Calculated properties

We ran r2SCAN meta-GGA on Ca2NiIrN2 (Pmmm, #47) and found that its formation energy from the elements is -0.8 eV/atom.

When Li2TaNbO6 (R3, #146) is calculated with HSE06 hybrid DFT, the computed minimum direct band gap is 5.72 eV.

When Mg2ZnBN3 (R3m, #160) is calculated with r2SCAN+rVV10, the mass per unit volume is 3.30 g/cm3, the signed distance to the hull of all other phases (positive above) is 6 meV/atom and the cohesive energy E_c is 4.60 eV/atom.

We ran phonons alone in r2SCAN, at 300 K on Y2RhH2 (I4/mmm, #139) and found that its r2SCAN electron mean free path at 300 K is 14.1 nm.